DFT results

TiSi (Pnma), S at a vacancy trap on the Ti sublattice, S next to 1 Si and 4 Ti, host Si displaced off the lattice sites by r2SCAN meta-GGA (remark: rough, from a coarse k-mesh) => relaxation volume 3.2 Å3
4H-SiC, (C_Si + V_Si) complex, in its lowest form at each charge by DD-r2SCAN (remark: the spin is unsure; not checked against measurements) => charge-state -1 relaxation volume, Fermi level pinned to the valence band edge -6.8 Å3, relaxation volume ΔV_rel of the -1 charge state, Fermi energy at the conduction band edge -7.3 Å3, change in formation energy per unit tensile biaxial strain in the (001) plane for charge state -1 with the Fermi level at the valence band maximum 221 meV/%, strain sensitivity of the defect formation energy under [100] uniaxial tensile stress, signed minimum over orientations (q = -1, Fermi level at VBM) 85 meV/%, max ∂E_form/∂ε for [100] uniaxial stress, tension positive, maximum taken over orientations, charge state q = -1, ε_F = VBM 94 meV/%
diamond cubic Si (Fd-3m), Te on Si's site next to a vacancy of Si, in its lowest form at each charge by DD-r2SCAN => charge-state +1 relaxation volume, Fermi level pinned to the valence band edge -3.4 Å3, relaxation volume ΔV_rel of the +1 charge state, Fermi energy at the conduction band edge -6.2 Å3, lowest (most negative or least positive) strain derivative of the formation energy among defect orientations, (001) biaxial tension, charge state +1, Fermi level at the valence band maximum -28 meV/%, maximum dE_f/dε over defect orientations for biaxial tensile strain in the (001) plane, q = +1, E_F at the VBM 137 meV/%, strain sensitivity of the defect formation energy under [110] uniaxial tensile stress, signed minimum over orientations (q = +1, Fermi level at VBM) -28 meV/%, max ∂E_form/∂ε for [110] uniaxial stress, tension positive, maximum taken over orientations, charge state q = +1, ε_F = VBM 157 meV/%
rutile SnO2 (P42/mnm), Ga on Sn's site next to Ga on Sn's site, in its lowest form at each charge by DD-r2SCAN (remark: not checked against measurements) => charge-state -1 relaxation volume, Fermi level pinned to the valence band edge -7.2 Å3, relaxation volume ΔV_rel of the -1 charge state, Fermi energy at the conduction band edge -15.8 Å3
monoclinic HfO2, (Ca_Hf + W_Hf) complex, in its lowest form at each charge by HSE06 hybrid DFT (remark: not checked against measurements) => charge-state -1 relaxation volume, Fermi level pinned to the valence band edge 3.3 Å3, relaxation volume ΔV_rel of the -1 charge state, Fermi energy at the conduction band edge 3.2 Å3
HfSiO4 (I41/amd), B on Si's site next to Y on Hf's site, in its lowest form at each charge by HSE06 hybrid DFT (remark: the pair may not be bound; not checked against measurements) => charge-state -2 relaxation volume, Fermi level pinned to the valence band edge 3.2 Å3, relaxation volume ΔV_rel of the -2 charge state, Fermi energy at the conduction band edge -4.7 Å3, change in formation energy per unit tensile biaxial strain in the (001) plane for charge state -2 with the Fermi level at the valence band maximum -96 meV/%, strain sensitivity of the defect formation energy under [100] uniaxial tensile stress, signed minimum over orientations (q = -2, Fermi level at VBM) -46 meV/%, max ∂E_form/∂ε for [100] uniaxial stress, tension positive, maximum taken over orientations, charge state q = -2, ε_F = VBM -44 meV/%
diamond-cubic Ge, (In_Ge + H_i) complex, in its lowest form at each charge by HSE06 hybrid DFT => Ω_rel at q = 0 20.7 Å3, minimum dE_f/dε over defect orientations for biaxial tensile strain in the (001) plane, charge state 0 -126 meV/%, biaxial strain coefficient of the defect formation energy ((001) plane, tensile positive), highest value over all orientations, charge state 0 -114 meV/%, strain sensitivity of the defect formation energy under [110] uniaxial tensile stress, signed minimum over orientations (q = 0) -68 meV/%, highest slope of formation energy vs. tensile strain among defect orientations, uniaxial stress along [110], charge 0 -55 meV/%
V2N (P-31m), point defect O_i, most stable site, O next to 6 V and 2 N by r2SCAN meta-GGA (remark: rough, from a coarse k-mesh) => relaxation volume 4.3 Å3
zinc-blende GaP (F-43m), As on P's site next to a vacancy of P, in the lowest form on its migration path by GGA-PBEsol (remark: not checked against measurements) => charge-state +1 relaxation volume, Fermi level pinned to the valence band edge -3.6 Å3, relaxation volume ΔV_rel of the +1 charge state, Fermi energy at the conduction band edge -7.0 Å3
cubic Y2O3 (Ia-3), Hf on Y's site next to a vacancy of Y, in its lowest form at each charge by DD-r2SCAN (remark: not checked against measurements) => charge-state -2 relaxation volume, Fermi level pinned to the valence band edge 2.4 Å3, relaxation volume ΔV_rel of the -2 charge state, Fermi energy at the conduction band edge -6.9 Å3, lowest (most negative or least positive) strain derivative of the formation energy among defect orientations, (001) biaxial tension, charge state -2, Fermi level at the valence band maximum -56 meV/%, maximum dE_f/dε over defect orientations for biaxial tensile strain in the (001) plane, q = -2, E_F at the VBM 4 meV/%, strain sensitivity of the defect formation energy under [110] uniaxial tensile stress, signed minimum over orientations (q = -2, Fermi level at VBM) -67 meV/%, max ∂E_form/∂ε for [110] uniaxial stress, tension positive, maximum taken over orientations, charge state q = -2, ε_F = VBM 52 meV/%
HfZrO4 (Pc), (Al_Zr + Y_Hf) complex, an ordered alloy, in its lowest form at each charge by HSE06 hybrid DFT (remark: not checked against measurements) => Ω_rel at q = 0 6.5 Å3, slope of the defect formation energy versus biaxial strain in the (001) plane (tensile positive) for charge state 0 -85 meV/%, ∂E_form/∂ε for [100] uniaxial loading with free lateral relaxation, tensile strain positive, charge 0 6 meV/%
α-quartz SiO2 (P3221), (N_O + S_O) complex, in its lowest form at each charge by HSE06 hybrid DFT (remark: not checked against measurements) => charge-state +1 relaxation volume, Fermi level pinned to the valence band edge -12.9 Å3, relaxation volume ΔV_rel of the +1 charge state, Fermi energy at the conduction band edge 4.0 Å3, change in formation energy per unit tensile biaxial strain in the (001) plane for charge state +1 with the Fermi level at the valence band maximum 89 meV/%, strain sensitivity of the defect formation energy under [100] uniaxial tensile stress, signed minimum over orientations (q = +1, Fermi level at VBM) -2 meV/%, max ∂E_form/∂ε for [100] uniaxial stress, tension positive, maximum taken over orientations, charge state q = +1, ε_F = VBM 76 meV/%
cubic InP (F-43m), point defect Ga_P, in its lowest form at each charge by DD-r2SCAN => charge-state -1 relaxation volume, Fermi level pinned to the valence band edge 9.4 Å3, relaxation volume ΔV_rel of the -1 charge state, Fermi energy at the conduction band edge -4.7 Å3, change in formation energy per unit tensile biaxial strain in the (001) plane for charge state -1 with the Fermi level at the valence band maximum -38 meV/%, strain sensitivity of the defect formation energy under [110] uniaxial tensile stress, signed minimum over orientations (q = -1, Fermi level at VBM) -38 meV/%, max ∂E_form/∂ε for [110] uniaxial stress, tension positive, maximum taken over orientations, charge state q = -1, ε_F = VBM 1 meV/%
rhombohedral LaAlO3 (R-3c), (Mg_Al + H_i) complex, in its lowest form at each charge by DD-r2SCAN (remark: rough, as the host's stress is far from linear; not checked against measurements) => charge-state +1 relaxation volume, Fermi level pinned to the valence band edge 10.9 Å3, relaxation volume ΔV_rel of the +1 charge state, Fermi energy at the conduction band edge 9.5 Å3
sinoite (Si2N2O), (C_N + C_N) complex, in its lowest form at each charge by DD-r2SCAN (remark: not checked against measurements) => charge-state -1 relaxation volume, Fermi level pinned to the valence band edge 11.8 Å3, relaxation volume ΔV_rel of the -1 charge state, Fermi energy at the conduction band edge 1.7 Å3
β-Ga2O3, (Be_Ga + Ca_Ga) complex, in its lowest form at each charge by DD-r2SCAN (remark: not checked against measurements) => Ω_rel at q = 0 7.1 Å3, slope of the defect formation energy versus biaxial strain in the (001) plane (tensile positive) for charge state 0 -183 meV/%, ∂E_form/∂ε for [100] uniaxial loading with free lateral relaxation, tensile strain positive, charge 0 -74 meV/%